First-principles data

Pca2₁ HfO2 with Al on 3.12% and Ta on 3.12% of the cation sites, stress-free, one quasi-random Hf30AlTaO64 cell | r²SCAN+rVV10 (remark: not checked against measurements) | lattice constant a: 5.229 Å | unit-cell dimension along the b axis: 5.000 Å | c: 5.032 Å
wurtzite Al0.67Sc0.33N doped with 12.5% Lu on the cation sites, stress-free, one quasi-random Al26Sc16Lu6N48 cell | PBEsol (remark: not checked against measurements) | lattice constant a: 3.366 Å | c: 4.925 Å
superlattice built from repeated rutile TiO2/HfO2 (001) bilayers, 2 and 1 cation planes in turn, stress-free, space group P42/mnm, the ideal rutile cell's axes a ≤ b | LDA (remark: not checked against measurements; the rutile cell can't hold a distortion that may lower it; functionals give different space groups) | a: 4.632 Å | length of lattice vector b: 4.632 Å | lattice constant c: 3.012 Å | formula-unit volume: 32.31 Å^3
polar Pca2₁ Hf0.5Zr0.5O2 containing Sc on 18.8% of cation sites together with compensating O-site vacancies on 4.69% of O sites, stress-free, one quasi-random Hf13Zr13Sc6O61 cell | HSE06 (remark: not checked against measurements; the polar phase is strongly distorted; a more distorted form of the stress-free polar phase is lower) | lattice constant a: 5.185 Å | unit-cell dimension along the b axis: 5.058 Å | c: 5.082 Å
GaN, layered hexagonal, buckling suppressed by constraint, Lu dopant on 4.17% of cation sites, stress-free, one quasi-random Ga46Lu2N48 cell | r2SCAN (remark: not checked against measurements) | lattice constant a: 3.328 Å | c: 4.738 Å
zinc blende Al0.67Sc0.33N with O on 12.5% of the anion sites and compensating vacancies on 4.17% of the cation sites, stress-free, one quasi-random Al30Sc16N42O6 cell | PBEsol (remark: not checked against measurements) | lattice constant a: 4.517 Å
Li/Ti co-substituted wurtzite AlN with cation-site fractions of 4.17% Li and 8.33% Ti, stress-free, one quasi-random Al42Ti4Li2N48 cell | HSE06 (remark: not checked against measurements) | lattice constant a: 3.129 Å | c: 4.970 Å
Ruddlesden-Popper Sr3Ti2O7, (001) film clamped to the lattice of SrMoO3, space group Cmc21, the ideal Ruddlesden-Popper cell's axes a ≤ b | LDA (remark: not checked against measurements; functionals give different space groups) | a: 3.919 Å | length of lattice vector b: 3.919 Å | lattice constant c: 19.784 Å | formula-unit volume: 151.93 Å^3 | mean octahedron–anion–octahedron bond angle: 175.0 degrees